thermal NiSi<sub>2</sub> ALD with allylcyclopentadienylnickel pulsed before the co-reactant SiH<sub>4</sub> on silicon-terminated NiSi<sub>2</sub>(111), doses: 10 Pa for 2 s then 100 Pa for 10 s, with 5 s purges
functional: a mean-field microkinetic model on RPBE//rev-vdW-DF2 (worse than guessing on published processes)
remark: this model missed its lab check; growth from the precursor alone may be false; the model has no sink for the precursor's carbon, so any that stays limits growth; no growth of NiSi2, with solid SiC favoured; that may be false, as this functional puts deposition too far uphill
net growth per cycle (GPC) of Ni at 100 °C: 0.00 atoms/nm²
net growth per cycle (GPC) of Si at 100 °C: 0.00 atoms/nm²

thermal ALD of Ni2Si on Ni-terminated δ-Ni2Si(100) (axes b < a < c) from Ni(dmap)2, then SiH4, then H2, doses: 10 Pa for 2 s then 100 Pa for 10 s then 100 Pa for 10 s, with 5 s purges, dmap: 1-dimethylamino-2-propoxide
functional: a mean-field microkinetic model on rev-vdW-DF2 (worse than guessing on published processes)
remark: this model missed its lab check; growth from the precursor alone may be false; the model has no sink for the precursor's carbon, so any that stays limits growth; saturation is unsure, as dense layers rebuild the surface; self-limited growth, off the film's composition; the amount may depend on the film's assumed reach
net growth per cycle (GPC) of Ni at 300 °C: 8.2 atoms/nm²
net growth per cycle (GPC) of Si at 300 °C: 16 atoms/nm²

thermal ALD of NiSi on Ni/Si-terminated NiSi(111) using NiCl<sub>2</sub> and then SiH<sub>2</sub>Cl<sub>2</sub>, doses: 10 Pa for 2 s then 100 Pa for 10 s, with 5 s purges
functional: a mean-field microkinetic model on r²SCAN+rVV10//rev-vdW-DF2 (worse than guessing on published processes)
remark: this model missed its lab check; growth from the precursor alone may be false; no growth of NiSi, with solid NiCl2 favoured; that may be false, as this functional puts deposition too far uphill; not yet steady
net growth per cycle (GPC) of Ni at 200 °C: 0.0050 atoms/nm²
net growth per cycle (GPC) of Si at 200 °C: 0.00 atoms/nm²